According to DFT-r2SCAN, PtGa (No. 62) has a density of 13.17 g/cm³, an energy above competing phases of -72 meV/atom, a cohesive energy of 4.97 eV/atom and a states at Fermi level of 0.25 per eV per atom. According to rev-vdW-DF2, gallium monochloride (No. 63) has a density of 3.52 g/cm³. According to DFT-r2SCAN, RbThAu₄ (No. 191) has a density of 10.96 g/cm³, an energy above competing phases of 13 meV/atom, a cohesive energy of 3.95 eV/atom and a states at Fermi level of 0.56 per eV per atom. At the r2SCAN+rVV10 level, Lu2AgCuTe4 (P2/m) shows a density of 7.66 g/cm³, an energy above competing phases of 24 meV/atom and a cohesive energy of 4.28 eV/atom. According to DFT-r2SCAN, Ba₂Nb₂O₅ (No. 123) has a density of 6.50 g/cm³, a cohesive energy of 6.25 eV/atom and a states at Fermi level of 0.234 per eV per atom. According to DFT-r2SCAN, Ag2PdO2 (Immm) has a density of 8.63 g/cm³, an energy above competing phases of 33 meV/atom and a cohesive energy of 3.42 eV/atom. According to DFT-r2SCAN, LiIrBe₂ (No. 225) has a density of 8.81 g/cm³, an energy above competing phases of 67 meV/atom, a cohesive energy of 4.47 eV/atom and a states at Fermi level of 0.23 per eV per atom. At the DFT-r2SCAN level, Rh₃PbSn₂ (No. 189) shows a density of 10.47 g/cm³, a cohesive energy of 4.68 eV/atom and a states at Fermi level of 0.256 per eV per atom.